Simulation summary

When a surface Cu atom (bonded to 8 Cu, and to O of the adsorbate; 0.1 Å above the adsorbate-free surface's top heavy atom; one of 4 alike) beside adsorbed atomic O on bare Cu(100) (coverage 0.99 per nm²) is calculated with RPBE ΔSCF on r2SCAN+rVV10 geometries, the Cu 2p3/2 binding energy (referenced to the Fermi level, calibrated to one measured line) is 932.34 eV and the Cu 2p3/2 core-level shift with respect to the substrate line is -0.47 eV.